First-principles data

TiNb₄ (space group C2/m), +1.6% uniaxial deformation along [100] by r2SCAN → density of states within about 0.2 eV of the Fermi energy 1.315 states/eV per atom, strain energy per atom 1.754 meV per atom, uniaxial stress (+ tensile, − compressive) 2.204 GPa
FeNi₃S₄ (space group P-43m) by HSEsol (remark: doubtful) → magnetic moment per atom 0.00 μB/atom
UCo₂Ni₂In (space group Pm) by r2SCAN → formation enthalpy -0.06 eV atom⁻¹
Zr₃TiC₂Ge₂ (space group P3m1) by PBEsol → lowest optical phonon frequency at Γ (imaginary shown as negative) 82.98 cm^-1
AgCu₄CoSn₂ (space group Pmm2), (010) in-plane biaxial strain of -1% by r2SCAN → atomic volume 14.9 Å3/atom
NbRu3O8 (space group C2/m), at 20 GPa by r2SCAN → unit cell dimension a 8.597 Å, lattice parameter b 6.020 Å, unit-cell edge length c 4.658 Å, volumetric mass density 7.221 g/cm³, average nearest-neighbor distance 1.923 Å, minimum first-shell coordination distance d_min of Nb 1.941 Å
Mg2C3 (space group Pnnm), -2% biaxial strain in the (001) plane by r2SCAN → atomic volume 12.2 Å3/atom
Zr₄WGe₃ (space group I4/mcm) by PBEsol → computed bandgap 0.00 eV
Na₅H₄F (space group R-3m), (0001) in-plane biaxial strain of +1% by HSE06 → (0001) out-of-plane strain -0.373 %
ZrScB4 (space group P6/mmm) by BEEF-vdW → formation enthalpy -0.93 eV atom⁻¹
ZnRhTe (space group F-43m) by LDA+SOC → avg. Fermi velocity vF 5.883 10⁵ m/s
Sb4SSe5 (space group C2/m), -1.2% biaxial strain in the (001) plane by r2SCAN → first-shell Se bond distance (max.) 3.470 Å, (001) out-of-plane strain 0.960 %
Fe₃Ru₂Pt₄Ni₃ (space group P2/m) by PET-OMat-S (machine-learned potential) (remark: not the ground state) → bulk elastic modulus 87 GPa
LiAu4Sn (space group F-43m) by PET-OMat-S (machine-learned potential) → longitudinal wave velocity of the polycrystalline aggregate 2.983 km s⁻¹, transverse acoustic velocity vT in polycrystalline form 1.145 km s⁻¹, Debye characteristic temperature from elastic data 141.8 K
C4H9NO2Se (space group P-1), +1% uniaxial strain along [010] by r²SCAN+D3(BJ) → strain energy per atom 0.139 meV per atom, uniaxial stress (+ tensile, − compressive) 0.462 GPa
Ru₂MoCrN₄ (space group P-6m2) by SevenNet-l3i5 (machine-learned potential) → elastic stiffness constant C44 59.53 GPa, Poisson's ratio (Voigt–Reuss–Hill average) 0.395